| compound | symmetry | theory | remark | result |
|---|---|---|---|---|
| rock-salt TaC | Fm-3m | DFT-PBE | without LO-TO splitting | highest zone-center phonon frequency 538 cm⁻¹ |
| HfMo2Se6 | P-3m1 | LDA (VWN) | - | density of states within about 0.2 eV of the Fermi level 0.386 states/eV per atom |